compound; case; theory; remark; ΔΔE_TS (covered − clean, each vs. gas phase) [eV]
reaction Ni(acac)2* → Ni(acac)* + acac* on Al/Ni-terminated NiAl(110) precovered with 11.0 H per nm²; 1.64 nm² cell, acac: acetylacetonate; RPBE//rev-vdW-DF2; "the saddle has no imaginary mode on a rigid slab; DFT didn't follow the whole path; the saddle is mainly another motion than the bond's breaking; the clean surface's value is doubtful; it binds differently on the clean surface"; 0.27
HCOOH* → HCOO* + H* on EtCp-precovered Ru(10-15) (1.8 EtCp/nm²); periodic surface cell of 1.69 square nanometres; rev-vdW-DF2; "this method missed its lab check on clean surfaces' barriers; the clean surface's cell may differ in width"; -0.02
Langmuir–Hinshelwood step Ir(CH2CHCH2)(CO)3* + O* → Ir(CH2CHCH)(CO)3* + OH* on the (211) surface of Ir precovered with 7.7 O per nm²; periodic surface cell of 1.82 square nanometres; rev-vdW-DF2; "this method missed its lab check on clean surfaces' barriers; only an estimate, as no saddle converged; the clean surface's cell may differ in width"; 2.16
AlH(CH3)2(ad) → Al(CH3)2(ad) + H(ad) on Al/Sc-terminated Al3Sc(111) precovered with CH3 at 8.6 × 10¹⁴ cm⁻²; periodic surface cell of 1.16 square nanometres; rev-vdW-DF2; "this method missed its lab check on clean surfaces' barriers; it binds differently on the clean surface"; 2.00
cleavage of adsorbed HCOOH to adsorbed HCOO plus adsorbed H on Mo(110) precovered to 1.1 PhMe per nm²; periodic surface cell of 1.75 square nanometres; optB88-vdW//rev-vdW-DF2; "the same calculation in rev-vdW-DF2 missed its lab check on clean surfaces' barriers; the clean surface's cell may differ in width"; -0.07
surface reaction SiH2I2_ad → SiHI2_ad + H_ad on Si-terminated MoSi2(112) (tetragonal phase) in the presence of 14.5 coadsorbed F per nm²; periodic surface cell of 1.24 square nanometres; r2SCAN+rVV10//rev-vdW-DF2; "the same calculation in rev-vdW-DF2 missed its lab check on clean surfaces' barriers; the layer has a lower arrangement that the search missed; the surface itself rearranges; the layer rearranges into a higher form than its reference, and a lower one may exist; may include a further rebuilding of the surface; the clean surface was searched harder than the layer; it binds differently on the clean surface"; 1.14
reaction SiHCl3* → SiHCl2* + Cl* on Si-terminated MnP-type RhSi(011) (axes b < a < c) precovered with 3.8 CH2CHCH2 per nm²; periodic surface cell of 1.58 square nanometres; rev-vdW-DF2; "this method missed its lab check on clean surfaces' barriers; the layer has a lower arrangement that the search missed; the layer rearranges into a higher form than its reference, and a lower one may exist; the clean surface's value is doubtful; the saddle is mainly another motion than the bond's breaking; it binds differently on the clean surface; further bonds break past the saddle"; 0.42
reaction Rh(EtCp)(cod)* → Rh(EtCp)* + cod* on Rh(111) precovered with 5.7 NH per nm²; 1.57 nm² cell, cod: 1,5-cyclooctadiene; RPBE//rev-vdW-DF2; "the barrier may be too high, as the path starts above the reactants' lowest state; DFT didn't follow the whole path; it binds differently on the clean surface; the clean surface's value is doubtful"; 1.38
the reaction SiHCl3* → SiCl3* + H* on Si-terminated NbSi2(10-12) precovered with 9.1 Cl per nm²; 1.53 nm² cell; r2SCAN+rVV10//rev-vdW-DF2; "the same calculation in rev-vdW-DF2 missed its lab check on clean surfaces' barriers; the layer has a lower arrangement that the search missed; the surface itself rearranges; counts from the reactant's rearranged layer; the top may be too high, as its layer is in a higher form than the reactant's; the search may have missed a lower arrangement of the layer; may include a further rebuilding of the surface; the clean surface's value is doubtful"; 1.77
dissociation SiHCl3* → SiCl3* + H* on the mixed Ru/Si-terminated RuSi(110) surface (CsCl structure) precovered with 6.2 CO per nm²; periodic surface cell of 0.97 square nanometres; r2SCAN+rVV10//rev-vdW-DF2; "the same calculation in rev-vdW-DF2 missed its lab check on clean surfaces' barriers; the clean surface's value is doubtful; DFT didn't follow the whole path"; 0.09
surface reaction SiH3N(CH3)2(a) → N(CH3)2(a) + SiH3(a) on Si-terminated TaSi2(10-12) with Cl preadsorbed at 7.9 atoms nm⁻²; periodic surface cell of 1.53 square nanometres; optB88-vdW//rev-vdW-DF2; "the same calculation in rev-vdW-DF2 missed its lab check on clean surfaces' barriers; the layer has a lower arrangement that the search missed; the surface itself rearranges; the layer rearranges into a higher form than its reference, and a lower one may exist; may include a further rebuilding of the surface"; 1.23
hydrogen transfer to the surface (SiH3CH3* → SiH2CH3* + H*) on Si-terminated C54-TiSi2(111) with an initial Ti adatom density of 17.6 nm⁻²; periodic surface cell of 1.36 square nanometres; optB88-vdW//rev-vdW-DF2; "the same calculation in rev-vdW-DF2 missed its lab check on clean surfaces' barriers; the program warned about an electronic state; it binds differently on the clean surface; the clean surface's value is doubtful"; -1.75